First-principles data

Formula	System	Method	Remark	Bond distance R(F–B) [Å]	Vertical offset Δz from the highest non-H atom of the pre-adsorption surface [Å]
(100)-oriented Si0.5Ge0.5 with a bare surface (tilted dimers, p(2×2) superstructure)	F atom (in BF2; bonded to B; one of 2 alike) of reacted BF3 (split into BF2 (on Ge) and F (on Si)), coverage 0.82 per nm²	r²SCAN+rVV10	one random arrangement of the alloy; other products may be lower	1.32	2.2